DFT results

Formula  Symmetry  Case  Method  Result  expt.
GeS2  I-42d  +2% uniaxial strain along [110]  DFT (PBE)  lattice constant a 5.851 Å; lattice constant c 8.996 Å; density 2.950 g/cm³; mean distance to the nearest neighbour 2.251 Å; shortest distance from Ge to its first shell of neighbours 2.251 Å; longest distance from Ge to its first shell of neighbours 2.252 Å  unstrained GeS2 (II, I-42d): a = 5.48, c = 9.14 Å; unstrained GeS2 (orthorhombic, Fdd2): density 2.94 g/cm³ (287 K)
CdV₃PbO₉  Cc  -  PBE+U  lattice constant a 7.514 Å; lattice constant b 17.12 Å; lattice constant c 7.061 Å; β of the conventional cell 121.7 °  -
InScPI  P4mm  pressurized to 1.5 GPa  rev-vdW-DF2  lattice constant a 3.656 Å; lattice constant c 8.429 Å; density 4.682 g/cm³; mean distance to the nearest neighbour 2.828 Å; shortest distance from I to its first shell of neighbours 3.190 Å; longest distance from I to its first shell of neighbours 3.190 Å  -
BaMnGe₃O₉  P6̄c2  -  PBE+U  lattice constant a 6.845 Å; lattice constant c 10.16 Å  -
Pb₄C₃Ge  Amm2  uniaxial strain ∥ [001]: +2%  DFT (PBEsol)  lattice constant a 3.814 Å; lattice constant b 7.900 Å; lattice constant c 11.53 Å; density 8.965 g/cm³; mean distance to the nearest neighbour 2.358 Å; shortest distance from Ge to its first shell of neighbours 2.604 Å  -
BiSb₃Te₆  R3m  -  PBE+D3(BJ)  lattice constant a 4.301 Å; lattice constant c 59.93 Å; density 6.954 g/cm³; mean distance to the nearest neighbour 3.049 Å  -
ordered W₀.₇₅Mo₀.₂₅Se₂  Imm2  (010) biaxial strain, ε = -1%  PBE+D3(BJ)  lattice constant a 3.248 Å; lattice constant b 25.64 Å; lattice constant c 5.625 Å; density 9.068 g/cm³; mean distance to the nearest neighbour 2.528 Å; shortest distance from W to its first shell of neighbours 2.524 Å  -
W₂Mo₅N₇  P6̄m2  (0001) biaxial strain, ε = -1.5%  DFT (PBE)  lattice constant a 2.832 Å; lattice constant c 20.27 Å; density 11.15 g/cm³; mean distance to the nearest neighbour 2.170 Å; shortest distance from Mo to its first shell of neighbours 2.172 Å; longest distance from Mo to its first shell of neighbours 2.229 Å  -